Computed values

Co diffusion in bulk hcp Ru by RPBE (remark: the same calculation in r2SCAN missed its lab check) → migration barrier of the pair of substitutional Co and a vacancy on Ru sites 1.95 eV